Pd4 S1 in #114 / DFT-r2SCAN / net magnetization: 0.00 Bohr magnetons per atom